Simulation summary

the gas-phase dissociative ionization e⁻ + WF6(NMe3) → WF5(NMe3) + F⁺ + 2 e⁻ was studied in ωB97M-V//ωB97X-D3(BJ) (remark: not checked against measurements), where its thermochemical threshold Eth(0 K) equals 21.09 eV. Within r2SCAN-D4//ωB97X-D3(BJ), the gas-phase dissociative ionization e⁻ + Zn(CH2SiMe3)Cl → Zn(CH2SiMe3) + Cl⁺ + 2 e⁻ (remark: not checked against measurements) is found to have a thermochemical threshold Eth(0 K) of 17.67 eV. Within ωB97M-V//ωB97X-D3(BJ), the gas-phase dissociative electron attachment e⁻ + HfCl3I → HfCl2I⁻ + Cl (remark: not checked against measurements) is found to have a thermochemical threshold Eth(0 K) of 3.83 eV. Within B2GP-PLYP-D3(BJ)//ωB97X-D3(BJ), the gas-phase dissociative ionization e⁻ + Re(OMe) → Re + OCH3⁺ (rearranged) + 2 e⁻ (remark: not checked against measurements) is found to have a thermochemical threshold Eth(0 K) of 10.05 eV. Within CCSD(T)//ωB97X-D3(BJ), the gas-phase ion-pair formation e⁻ + TiHCl3 → TiHCl2⁺ + Cl⁻ + e⁻ (remark: not checked against measurements; some of this molecule's thresholds have a large triples correction; a ground state's spin is unsure) is found to have a thermochemical threshold Eth(0 K) of 9.35 eV. Within PBE0-D3(BJ)//ωB97X-D3(BJ), the gas-phase dissociative electron attachment e⁻ + GaMe2(NEt2) → GaMe2⁻ + NEt2 (remark: not checked against measurements) is found to have a thermochemical threshold Eth(0 K) of 2.34 eV. the gas-phase dissociative electron attachment e⁻ + TiMeCl → TiCl + CH3⁻ was studied in ωB97M-V//ωB97X-D3(BJ) (remark: not checked against measurements), where its thermochemical threshold Eth(0 K) equals 2.70 eV. dissociative ionization of gaseous ScCl₃(AsH₃) by electron impact to give ScCl₃ + AsH₃⁺ + 2 e⁻ was studied in CCSD(T)//ωB97X-D3(BJ) (remark: not checked against measurements), where its thermochemical threshold Eth(0 K) equals 10.53 eV. Within B2GP-PLYP-D3(BJ)//ωB97X-D3(BJ), the gas-phase dissociative electron attachment e⁻ + WF5(NHtBu) → WF5⁻ + NHtBu (remark: not checked against measurements) is found to have a thermochemical threshold Eth(0 K) of 1.21 eV. Within ωB97M-V//ωB97X-D3(BJ), the gas-phase ion-pair formation e⁻ + MoH2F4 → MoHF4⁺ (rearranged) + H⁻ + e⁻ (remark: not checked against measurements; spin-contaminated; lacks the spin-orbit correction) is found to have a thermochemical threshold Eth(0 K) of 9.97 eV. Within ωB97M-V//ωB97X-D3(BJ), the gas-phase dissociative ionization e⁻ + Si(NEt2)(OMe)2 → Si(OMe)2 + NEt2⁺ (rearranged) + 2 e⁻ (remark: not checked against measurements) is found to have a thermochemical threshold Eth(0 K) of 6.83 eV. the gas-phase dissociative electron attachment e⁻ + SiH2(iPr) → SiH(iPr)⁻ + H was studied in PBE0-D3(BJ)//ωB97X-D3(BJ) (remark: not checked against measurements), where its thermochemical threshold Eth(0 K) equals 1.99 eV. Within ωB97M-V//ωB97X-D3(BJ), the gas-phase dissociative ionization e⁻ + Rh(O)H2 → Rh(O)H⁺ + H + 2 e⁻ (remark: not checked against measurements) is found to have a thermochemical threshold Eth(0 K) of 11.57 eV. the gas-phase ion-pair formation e⁻ + Bi(OMe) → Bi⁺ + OCH3⁻ + e⁻ was studied in PBE0-D3(BJ)//ωB97X-D3(BJ) (remark: not checked against measurements; an atom's spin-orbit lowering may be too small), where its thermochemical threshold Eth(0 K) equals 8.07 eV. dissociative ionization of gaseous CuCl(NH₂) by electron impact to give CuCl + NH₂⁺ + 2 e⁻ was studied in ωB97M-V//ωB97X-D3(BJ) (remark: not checked against measurements; the double hybrid and the other functionals disagree), where its thermochemical threshold Eth(0 K) equals 13.38 eV. Within CCSD(T)//ωB97X-D3(BJ), the gas-phase dissociative electron attachment e⁻ + HfF(NMe2) → HfF + NMe2⁻ (remark: not checked against measurements) is found to have a thermochemical threshold Eth(0 K) of 3.48 eV. Within ωB97M-V//ωB97X-D3(BJ), the gas-phase dissociative electron attachment e⁻ + GeH3(SiMe3) → GeH2(SiMe3)⁻ + H (remark: not checked against measurements) is found to have a thermochemical threshold Eth(0 K) of 1.71 eV. the gas-phase dissociative electron attachment e⁻ + SeH(SiH3) → SeH + SiH3⁻ was studied in B2GP-PLYP-D3(BJ)//ωB97X-D3(BJ) (remark: not checked against measurements), where its thermochemical threshold Eth(0 K) equals 1.94 eV. Within ωB97M-V//ωB97X-D3(BJ), the gas-phase dissociative ionization e⁻ + In(NMe2) → In + NMe2⁺ + 2 e⁻ (remark: not checked against measurements; a ground state's spin is unsure; the ion is taken intact, though it has a lower isomer) is found to have a thermochemical threshold Eth(0 K) of 11.24 eV. the gas-phase ion-pair formation e⁻ + SiPh(OMe) → Si(OMe)⁺ + Ph⁻ + e⁻ was studied in B2GP-PLYP-D3(BJ)//ωB97X-D3(BJ) (remark: not checked against measurements), where its thermochemical threshold Eth(0 K) equals 8.81 eV. Within r2SCAN-D4//ωB97X-D3(BJ), the gas-phase dissociative ionization e⁻ + GeHBr2 → GeBr2⁺ + H + 2 e⁻ (remark: not checked against measurements) is found to have a thermochemical threshold Eth(0 K) of 10.96 eV. dissociative electron attachment to gas-phase CrBr producing Cr⁻ and Br was studied in r2SCAN-D4//ωB97X-D3(BJ) (remark: not checked against measurements; includes a large, rough spin-orbit shift), where its thermochemical threshold Eth(0 K) equals 2.95 eV. Within PBE0-D3(BJ)//ωB97X-D3(BJ), the RuClBr₂ + Br⁺ + 2e⁻ channel in the electron ionization of gas-phase RuClBr₃ (remark: not checked against measurements) is found to have a thermochemical threshold Eth(0 K) of 13.77 eV. the gas-phase dissociative ionization e⁻ + Ta(OMe)5 → Ta(OMe)4⁺ + OCH3 + 2 e⁻ was studied in PBE0-D3(BJ)//ωB97X-D3(BJ) (remark: not checked against measurements), where its thermochemical threshold Eth(0 K) equals 8.71 eV. the gas-phase dissociative ionization e⁻ + AlMe2(AsH3) → AlMe2 + AsH3⁺ + 2 e⁻ was studied in B2GP-PLYP-D3(BJ)//ωB97X-D3(BJ) (remark: not checked against measurements), where its thermochemical threshold Eth(0 K) equals 9.96 eV. Within PBE0-D3(BJ)//ωB97X-D3(BJ), the gas-phase dissociative electron attachment e⁻ + ZrCl(NMe2)2 → Zr(NMe2)2 + Cl⁻ (remark: not checked against measurements; a ground state's spin is unsure) is found to have a thermochemical threshold Eth(0 K) of 1.93 eV. the electron-impact fragmentation of MoF₆ gas into the cation MoF₅⁺ and the atomic anion F⁻ was studied in CCSD(T)//ωB97X-D3(BJ) (remark: not checked against measurements; some of this molecule's thresholds have a large triples correction), where its thermochemical threshold Eth(0 K) equals 10.46 eV. gas-phase negative ion formation via e⁻ + NbOF₂ → NbF₂⁻ + O was studied in B2GP-PLYP-D3(BJ)//ωB97X-D3(BJ) (remark: not checked against measurements), where its thermochemical threshold Eth(0 K) equals 6.38 eV. gas-phase negative ion formation via e⁻ + MnH(CO)₂ → Mn(CO)₂⁻ + H was studied in CCSD(T)//ωB97X-D3(BJ) (remark: not checked against measurements; a ground state's spin is unsure), where its thermochemical threshold Eth(0 K) equals 1.88 eV. Within B2GP-PLYP-D3(BJ)//ωB97X-D3(BJ), the gas-phase DEA reaction Si(O)H(OH) + e⁻ → SiO(OH) + H⁻ (remark: not checked against measurements) is found to have a thermochemical threshold Eth(0 K) of 3.16 eV. Within CCSD(T)//ωB97X-D3(BJ), the gas-phase ion-pair formation e⁻ + Zn(allyl)2 → Zn(allyl)⁺ + allyl⁻ + e⁻ (remark: not checked against measurements) is found to have a thermochemical threshold Eth(0 K) of 8.98 eV. Within r2SCAN-D4//ωB97X-D3(BJ), gas-phase negative ion formation via e⁻ + InF₂Cl → InFCl⁻ + F (remark: not checked against measurements) is found to have a thermochemical threshold Eth(0 K) of 1.23 eV.